Simulation summary

According to GGA-PBE, the (112̄0) surface plane of Sn₂InPd (No. 164) (6.7 Å thick layer) has a density of electronic states g(E) within roughly 0.2 eV on either side of the Fermi level of 0.525 states/eV per atom.